Simulation summary

VInF3 (space group Pm-3m) / HSE06 / theoretical largest spacing between adjacent energy levels near the Fermi level 2.305 eV / theoretical HOMO-LUMO energy gap ΔEHL 2.305 eV / highest spin magnetic moment among all atomic sites 2.452 μ_B
ZrTiAg (space group Cm) / PBEsol / average DOS within approximately ±0.4 eV of the Fermi level 0.861 states/eV per atom